First-principles data

The (110) surface of Ti2TaRh3 in P4/mmm (6.2 Å film) was studied in r2SCAN, where its density of states within about 0.2 eV of the Fermi level equals 0.700 states/eV per atom. NaIn2I3(001) surface in Immm (21.5-Å-thick slab) was studied in PET-OMat-S (machine-learned potential), where its surface energy equals 0.1 J/m2.